Simulation summary

HfZrSnS6 (R3), using the HfTiSnS6 cell parameters | r²SCAN+D3(BJ) | lowest optical phonon at the zone centre (negative if imaginary) 51.16 cm⁻¹
Sr4Sn2TeSe5 (C2/m), using the Ca4Sn2TeSe5 cell parameters | HSE06 hybrid DFT | calculated smallest direct gap 1.728 eV